We ran LDA on Ge2Sc2O5 [P-3m1] (remark: doubtful: it includes the strain energy of another functional's geometry) and found that its formation enthalpy is -2.55 eV per atom.
We ran r2SCAN+D3(BJ)+SOC on Th5Bi3 [P63/mcm] (remark: doubtful: it includes the strain energy of another functional's geometry) and found that its formation enthalpy is -0.51 eV per atom.